Calculated properties

| Formula | Symmetry | Theory | Result |
|---|---|---|---|
| tetragonal AlCo4Sc5 | P4/mmm | DFT-r2SCAN | relative change in magnetic moment per unit volumetric strain, (dM/M)/(dV/V) 1.91; B 91.7 GPa |
| orthorhombic Pt3Mo5 | Cmmm | DFT-r2SCAN | real relative permittivity (n² − k²) at 633 nm -6.9; imaginary part of the relative permittivity at 633 nm 34 |
| tetragonal Np2AgLiO2Te2 | P-4m2 | r2SCAN shifted to the HSE06 gap | calculated offset of the absorption onset above the band gap 0.08 eV; E_onset (direct absorption, α = 10/μm) 2.67 eV; direct optical absorption coefficient α at λ = 589 nm 0.00 per μm; ideal solar conversion efficiency of a 0.5 micron thick PV cell without phonon-assisted absorption 12.6 % |
| Pb2AlSnS5 | Cmc21 | DFT-r2SCAN | V_zz at the Al nucleus -1.24 ×10²¹ V/m²; electric field gradient asymmetry η at the aluminum nucleus 0.63; magnitude of the Al quadrupole coupling constant 4.41 MHz; highest Al NQR frequency 1.24 MHz; V_zz at the Sn nucleus -1.48 ×10²¹ V/m²; electric field gradient asymmetry η at the tin nucleus 0.83 |
| monoclinic Sc2CeCs2Se6 | C2/m | r2SCAN + SOC | r2SCAN E_g w/ SOC 0.93 eV |
| tetragonal GeVO4 | I41md | r2SCAN+U | V_zz at the Ge nucleus -2.18 ×10²¹ V/m²; electric field gradient asymmetry η at the germanium nucleus 0.55; magnitude of the Ge quadrupole coupling constant 10.3 MHz; highest Ge NQR frequency 1.68 MHz; V_zz at the V nucleus 5.37 ×10²¹ V/m²; electric field gradient asymmetry η at the vanadium nucleus 0.41 |
| rhombohedral CrRbTe2 | R3m | r2SCAN+rVV10 | energy above the ground-state hull 0.0 meV/atom; atomisation energy per atom 3.19 eV atom⁻¹; mass density 5.34 g/cm³; ΔH_f (incl. SOC) -0.787 eV atom⁻¹ |
| DyNi(SO4)(OH)3 | Pnma | r2SCAN+U | V_zz at the Ni nucleus 5.36 ×10²¹ V/m²; electric field gradient asymmetry η at the nickel nucleus 0.60; magnitude of the Ni quadrupole coupling constant 21.0 MHz; highest Ni NQR frequency 11.1 MHz; V_zz at the S nucleus -1.01 ×10²¹ V/m²; electric field gradient asymmetry η at the sulfur nucleus 0.41 |